[r²SCAN+rVV10] ZrCoPt2 (P4/mmm), neutral V_{Co} center, pure-element reservoirs, 32-atom supercell: E_form = 1.00 eV
[DFT (PBEsol)] CaLa3Fe4O12 (Pm), neutral V_{O} center (site 5 of 8), pure-element reservoirs, 40-atom supercell (remark: doubtful): E_form = 3.55 eV
[PET-OMat-S (machine-learned potential)] RuRhCoAl (P3m1), neutral N_{i} center, pure-element reservoirs, 36-atom supercell: E_form = -0.12 eV
[hybrid DFT (HSE06)] CaPdPtGe2 (I-4m2), neutral V_{Ca} center, pure-element reservoirs, 25-atom supercell (remark: doubtful: it includes the strain energy of another functional's geometry): E_form = 3.32 eV
[r²SCAN+SOC] Cu14ZnIn (P4/mmm), neutral H_{i} center, pure-element reservoirs, 32-atom supercell (remark: doubtful: it includes the strain energy of another functional's geometry): E_form = 0.35 eV
[DFT-LDA] MgNi6Ga8 (R-3), neutral Mg_{Ga} center (6-fold site), pure-element reservoirs, 30-atom supercell (remark: doubtful: it includes the strain energy of another functional's geometry): E_form = 0.66 eV
[DFT (r2SCAN)] Y6PdBi2 (P31m), neutral Bi interstitial, 27-atom cell, from the pure elements (remark: doubtful: a label or description may not fit the structure that was computed): E_form = -0.14 eV
[BLYP] WRu3Si2 (P4/mmm), neutral V_{W} center, pure-element reservoirs, 24-atom supercell (remark: doubtful: it includes the strain energy of another functional's geometry): E_form = 1.59 eV